## amorphous In-Ga oxide (In:Ga = 1:5), Ga atom (neighbours O at 1.86, 1.92, 1.93 and 2.15 Å; H at 1.54 Å; nearest metal Ga at 3.04 Å; 1.54 Å from the defect) at interstitial H (charge -1; as H on metal; nearest metals Ga at 1.5 Å, Ga at 2.3 Å, Ga at 2.9 Å, Ga at 3.3 Å and In at 3.4 Å)
HSE06 on r²SCAN geometries results
remark: such values missed their lab check; a learned potential made the glass; usually not the lowest form at this charge
quadrupole interaction constant C_Q of the ⁷¹Ga nucleus: -34.6 MHz
EFG asymmetry parameter η: 0.36